Q: What does r²SCAN give for TiIr<sub>2</sub>Zn (#123)?
A: The ρ<sub>0λ</sub> along c is 29.06 10⁻¹⁶ Ω m².

Task: estimate the PBEsol result for lanthanum digermanide (#141) (on the lattice of LaSi2).
Answer: ρ<sub>0λ</sub> along c 12.88 10⁻¹⁶ Ω m²

Task: estimate the r²SCAN result for WPt<sub>3</sub>Cu<sub>2</sub> (#123).
Answer: ρ<sub>0λ</sub> along c 14.48 10⁻¹⁶ Ω m²

Task: estimate the r²SCAN result for AgCu<sub>3</sub>Al<sub>2</sub> (#156).
Answer: ρ<sub>0λ</sub> along c 9.843 10⁻¹⁶ Ω m²

Task: estimate the r²SCAN result for Hf2V3Ag (R-3m).
Answer: ρ<sub>0λ</sub> along c 12.86 10⁻¹⁶ Ω m²

Task: estimate the r²SCAN result for BaSrCu2Si2 (P-3m1).
Answer: ρ<sub>0λ</sub> along c 70.57 10⁻¹⁶ Ω m²

Task: estimate the SOGGA result for In<sub>2</sub>Al (#123).
Answer: ρ<sub>0λ</sub> along c 6.956 10⁻¹⁶ Ω m²

Q: What does r²SCAN give for LaIn2Al2 (I4/mmm)?
A: The ρ<sub>0λ</sub> along c is 11.88 10⁻¹⁶ Ω m².

Task: estimate the PBEsol result for YAu<sub>2</sub>Mg<sub>2</sub> (#139) (on the lattice of YAu2Al2).
Answer: ρ<sub>0λ</sub> along c 11.30 10⁻¹⁶ Ω m²

Q: What does PBEsol give for MgLuNi<sub>2</sub>P<sub>2</sub> (#164) (on the lattice of MgLaNi2P2)?
A: The ρ<sub>0λ</sub> along c is 11.91 10⁻¹⁶ Ω m².

Task: estimate the r²SCAN result for AgLaZnIn2 (I-4m2).
Answer: ρ<sub>0λ</sub> along c 13.18 10⁻¹⁶ Ω m²

Task: estimate the r²SCAN result for Ca<sub>2</sub>Au (#139) (on the lattice of Ca2Rh).
Answer: ρ<sub>0λ</sub> along c 12.71 10⁻¹⁶ Ω m²

Task: estimate the r²SCAN result for Sc<sub>4</sub>AgZn (#123).
Answer: ρ<sub>0λ</sub> along c 17.92 10⁻¹⁶ Ω m²

Task: estimate the r2SCAN+D3(BJ)-ATM result for ScBC (P63/mmc).
Answer: ρ<sub>0λ</sub> along c 16.76 10⁻¹⁶ Ω m²

Q: What does r²SCAN give for BaSrPtGa (R3m) (remark: doubtful: two programs disagree under PBEsol)?
A: The ρ<sub>0λ</sub> along c is 28.21 10⁻¹⁶ Ω m².

Q: What does r²SCAN give for SrPtZnAl<sub>2</sub> (#107)?
A: The ρ<sub>0λ</sub> along c is 17.85 10⁻¹⁶ Ω m².

Task: estimate the PBEsol result for BaYZn<sub>2</sub>Ge<sub>2</sub> (#164) (remark: doubtful).
Answer: ρ<sub>0λ</sub> along c 37.77 10⁻¹⁶ Ω m²

Task: estimate the PBEsol result for La2LiZnSi2 (P-6m2) (on the lattice of La2CuZnSi2) (remark: doubtful: two programs disagree under PBEsol).
Answer: ρ<sub>0λ</sub> along c 27.28 10⁻¹⁶ Ω m²

Task: estimate the PBEsol result for BaPdSi3 (I4mm).
Answer: ρ<sub>0λ</sub> along c 23.22 10⁻¹⁶ Ω m²

Q: What does r²SCAN give for TaW<sub>5</sub> (#164)?
A: The ρ<sub>0λ</sub> along c is 10.62 10⁻¹⁶ Ω m².

Task: estimate the PBEsol result for hcp metallic silver (#194).
Answer: ρ<sub>0λ</sub> along c 8.666 10⁻¹⁶ Ω m²

Q: What does r²SCAN give for Mg3Pt2Cu (P4/mmm)?
A: The ρ<sub>0λ</sub> along c is 11.21 10⁻¹⁶ Ω m².

Task: estimate the r²SCAN result for Sc<sub>2</sub>HfPt<sub>2</sub> (#164).
Answer: ρ<sub>0λ</sub> along c 26.73 10⁻¹⁶ Ω m²

Task: estimate the r²SCAN result for YTaGe (#129).
Answer: ρ<sub>0λ</sub> along c 22.53 10⁻¹⁶ Ω m²

Q: What does PBEsol give for LaYGa2Si2 (P-3m1) (on the lattice of LaYGa2Al2)?
A: The ρ<sub>0λ</sub> along c is 30.42 10⁻¹⁶ Ω m².

Q: What does r²SCAN give for Ta<sub>2</sub>V<sub>2</sub>CN (#164)?
A: The ρ<sub>0λ</sub> along c is 14.51 10⁻¹⁶ Ω m².

Task: estimate the PBEsol result for Zr<sub>2</sub>AgAl (#139) (on the lattice of Zr2ZnAl) (remark: doubtful).
Answer: ρ<sub>0λ</sub> along c 16.52 10⁻¹⁶ Ω m²

Q: What does r²SCAN give for CaY<sub>2</sub>SnO (#123)?
A: The ρ<sub>0λ</sub> along c is 13.61 10⁻¹⁶ Ω m².

Q: What does PBEsol give for LaNi<sub>2</sub>P<sub>2</sub> (#139) (at 5 GPa)?
A: The ρ<sub>0λ</sub> along c is 12.30 10⁻¹⁶ Ω m².

Task: estimate the r²SCAN result for CaY<sub>2</sub>Au<sub>3</sub> (#123).
Answer: ρ<sub>0λ</sub> along c 15.93 10⁻¹⁶ Ω m²

Task: estimate the r²SCAN result for SrGa<sub>2</sub>Ge<sub>2</sub> (#164).
Answer: ρ<sub>0λ</sub> along c 78.75 10⁻¹⁶ Ω m²

Q: What does r²SCAN give for TaAgGa (#129) (on the lattice of VAgGa)?
A: The ρ<sub>0λ</sub> along c is 39.45 10⁻¹⁶ Ω m².